Computed values

With PET-OMat-S (machine-learned potential), we obtain for neutral antisite molybdenum on the tungsten sublattice in ordered Mo<sub>0.5</sub>W<sub>0.5</sub>Si<sub>2</sub> (Cmmm, #65) (36-atom cell, μ<sub>i</sub> = μ<sub>i</sub>(pure element)) a defect formation energy of -0.5 eV.

With PBEsol, we obtain for the neutral boron interstitial in FeSi-type PtAl (Al-rich limit, 32-atom supercell) a defect formation energy of 2.7 eV.

Calculations on a neutral silicon vacancy defect (site 4 of 5) in ordered Si<sub>2.5</sub>Ge<sub>0.5</sub>C<sub>2</sub> (Cm, #8) (30-atom cell, μ<sub>i</sub> = μ<sub>i</sub>(pure element)) with r2SCAN yield a defect formation energy of 4.3 eV.

With r2SCAN+rVV10, we obtain for a neutral Co-on-S antisite (4-fold site) in Co9S8 (I4/mmm) (34-atom cell, S-rich) (remark: doubtful: it includes the strain energy of another functional's geometry) a defect formation energy of 5.2 eV.

Calculations on a neutral In interstitial in In2AsSb (P3m1) (36-atom cell, from the pure elements) with PBE yield a defect formation energy of 1.1 eV.

Calculations on a neutral germanium vacancy in simple cubic Ge (Pm-3m, #221) (32-atom cell, μ<sub>i</sub> = μ<sub>i</sub>(pure element)) with LDA (remark: doubtful) yield a defect formation energy of 0.7 eV. Measurements on Ge (Fd-3m) find a vacancy formation energy of 2 eV (from quenched-in acceptor attributed to vacancy, quenching).

Calculations on a neutral oxygen vacancy defect (site 2 of 2) in HfZrSi<sub>2</sub>O<sub>8</sub> (I-4m2, #119) (36-atom cell, μ<sub>i</sub> = μ<sub>i</sub>(pure element)) with PBEsol (remark: doubtful: it includes the strain energy of another functional's geometry) yield a defect formation energy of 5.7 eV.

Calculations on the neutral lithium interstitial in ordered W<sub>0.25</sub>Mo<sub>0.75</sub>S<sub>2</sub> (P-6m2, #187) (48-atom cell, μ<sub>i</sub> = μ<sub>i</sub>(pure element)) with PBE+D3(BJ) yield a defect formation energy of -0.6 eV.

Calculations on a neutral Mg-on-Au antisite in B2 MgAu (Pm-3m) (32-atom cell, Mg-rich) with r2SCAN yield a defect formation energy of -0.3 eV.

Calculations on a neutral gallium vacancy defect in ordered In<sub>0.5</sub>Ga<sub>0.5</sub>N (R3m, #160) (28-atom cell, μ<sub>i</sub> = μ<sub>i</sub>(pure element)) with PBEsol yield a defect formation energy of 7.1 eV.

With PBE+D3(BJ), we obtain for a neutral N vacancy (site 1 of 8) in GeSi5N8 (Pm) (28-atom cell, from the pure elements) (remark: doubtful: it includes the strain energy of another functional's geometry) a defect formation energy of 5.4 eV.

Calculations on the neutral hydrogen interstitial in HfSiC<sub>2</sub> (R3m, #160) (28-atom cell, μ<sub>i</sub> = μ<sub>i</sub>(pure element)) with r2SCAN yield a defect formation energy of 1.0 eV.

Calculations on a neutral niobium vacancy defect in NbMn<sub>2</sub>Al intermetallic (Fm-3m, #225) (32-atom cell, μ<sub>i</sub> = μ<sub>i</sub>(pure element)) with PBE yield a defect formation energy of 2.9 eV.

Calculations on a neutral zirconium vacancy defect (site 2 of 2) in ordered Hf<sub>0.25</sub>Zr<sub>0.75</sub>O<sub>2</sub> (Pmm2, #25) (24-atom cell, μ<sub>i</sub> = μ<sub>i</sub>(pure element)) with PBE yield a defect formation energy of 16.2 eV.

With PBEsol, we obtain for a neutral titanium vacancy defect (site 1 of 2) in titanium tungsten tantalum carbide (TiWTaC<sub>3</sub>) (Pm, #6) (24-atom cell, μ<sub>i</sub> = μ<sub>i</sub>(pure element)) (remark: doubtful: it includes the strain energy of another functional's geometry) a defect formation energy of 5.5 eV.

With LDA, we obtain for a neutral Si vacancy in PbGeCSi (R3m) (28-atom cell, from the pure elements) (remark: doubtful: it includes the strain energy of another functional's geometry) a defect formation energy of 1.4 eV.

Calculations on neutral antisite molybdenum on the tungsten sublattice (site 1 of 3) in W<sub>3</sub>MoS<sub>6</sub>Se<sub>2</sub> (P3m1, #156) (36-atom cell, μ<sub>i</sub> = μ<sub>i</sub>(pure element)) with PBE+D3(BJ) (remark: doubtful) yield a defect formation energy of -0.2 eV.

Calculations on a neutral tellurium vacancy defect (next to 3 Sb) in ScGe<sub>2</sub>SbTe<sub>5</sub> (P3m1, #156) (36-atom cell, μ<sub>i</sub> = μ<sub>i</sub>(pure element)) with r2SCAN (remark: doubtful: it includes the strain energy of another functional's geometry) yield a defect formation energy of 1.7 eV.

Calculations on a neutral tin vacancy defect in stannite-type Cu<sub>2</sub>ZnSnS<sub>4</sub> (32-atom cell, μ<sub>i</sub> = μ<sub>i</sub>(pure element)) with PBEsol yield a defect formation energy of 3.5 eV.

Calculations on a neutral calcium vacancy defect in CaLaSn intermetallic (P6<sub>3</sub>/mmc, #194) (36-atom cell, μ<sub>i</sub> = μ<sub>i</sub>(pure element)) with PET-OMat-S (machine-learned potential) yield a defect formation energy of 1.0 eV.

Calculations on a neutral oxygen interstitial in magnesium calcium oxide (MgCaO<sub>2</sub>) (R-3m, #166) (28-atom cell, μ<sub>i</sub> = μ<sub>i</sub>(pure element)) with SevenNet-l3i5 (machine-learned potential) yield a defect formation energy of 1.6 eV.

Calculations on a neutral nitrogen vacancy defect (site 1 of 4) in GeSi<sub>2</sub>N<sub>4</sub> (Cc, #9) (28-atom cell, μ<sub>i</sub> = μ<sub>i</sub>(pure element)) with PBE (remark: doubtful: it includes the strain energy of another functional's geometry) yield a defect formation energy of 3.9 eV.

With r2SCAN, we obtain for a neutral Pt vacancy in Pt2Al3 (P-3m1) (30-atom cell, Al-rich) a defect formation energy of 0.7 eV.

Calculations on a neutral tellurium interstitial in SnGeSb<sub>2</sub>Te<sub>5</sub> (Cm, #8) (36-atom cell, μ<sub>i</sub> = μ<sub>i</sub>(pure element)) with PET-OMat-S (machine-learned potential) yield a defect formation energy of 0.4 eV.

With MACE-MPA-0 (machine-learned potential), we obtain for a neutral Cu interstitial in In2Ga2AlP5 (Cm) (30-atom cell, from the pure elements) a defect formation energy of 1.5 eV.

With LDA, we obtain for a neutral zinc vacancy defect in ordered Mg<sub>0.5</sub>Zn<sub>0.5</sub>O (P4/mmm, #123) (32-atom cell, μ<sub>i</sub> = μ<sub>i</sub>(pure element)) (remark: doubtful: it includes the strain energy of another functional's geometry) a defect formation energy of 3.9 eV.

With PBE, we obtain for a neutral oxygen vacancy defect (next to 1 Al and 1 Nb) in barium aluminum niobium oxide (Ba<sub>2</sub>AlNbO<sub>6</sub>) (P4/mmm, #123) (30-atom cell, μ<sub>i</sub> = μ<sub>i</sub>(pure element)) a defect formation energy of 5.2 eV.

With MACE-MPA-0 (machine-learned potential), we obtain for neutral antisite selenium on the tellurium sublattice (next to 3 W) in WMoSe<sub>3</sub>Te (P3m1, #156) (36-atom cell, μ<sub>i</sub> = μ<sub>i</sub>(pure element)) (remark: doubtful: it includes the strain energy of another functional's geometry) a defect formation energy of -0.9 eV.

With rSCAN, we obtain for a neutral aluminum vacancy defect (site 1 of 2) in Al<sub>2</sub>B<sub>3</sub>N<sub>5</sub> (R3m, #160) (40-atom cell, μ<sub>i</sub> = μ<sub>i</sub>(pure element)) (remark: doubtful: it includes the strain energy of another functional's geometry) a defect formation energy of 7.6 eV.

Calculations on a neutral carbon interstitial in tungsten titanium carbide (WTi<sub>3</sub>C<sub>4</sub>) (R-3m, #166) (32-atom cell, μ<sub>i</sub> = μ<sub>i</sub>(pure element)) with PET-OMat-S (machine-learned potential) yield a defect formation energy of 4.7 eV.

With PBEsol, we obtain for a neutral Tl vacancy in TlAlF4 (I4/mcm) (24-atom cell, from the pure elements) a defect formation energy of 2.9 eV.

Calculations on a neutral aluminum vacancy defect (site 1 of 4) in In<sub>2</sub>Al<sub>2</sub>AsSb<sub>3</sub> (Pm, #6) (32-atom cell, μ<sub>i</sub> = μ<sub>i</sub>(pure element)) with PBE+D3(BJ) (remark: doubtful: it includes the strain energy of another functional's geometry) yield a defect formation energy of 2.0 eV.